{"compound": "polar Pca2₁ orthorhombic ZrO₂", "system": "εxx = εyy = +3% referred to the polar phase's (111) plane, this phase's own lowest-energy orientation", "method": "HSE06 on r²SCAN+rVV10 geometries", "remark": "not checked against measurements", "calculated band gap [eV]": 5.50}
{"compound": "Pca2₁ Hf₀.₅Zr₀.₅O₂ with 6.25% Ti on the cation sites", "system": "epitaxial constraint: polar phase (111), biaxial strain +2%, orientation of lowest energy for this phase, 1 SQS, Hf₁₅Zr₁₅Ti₂O₆₄", "method": "PBEsol", "remark": "not checked against measurements", "calculated band gap (counting any defect levels) [eV]": 3.00}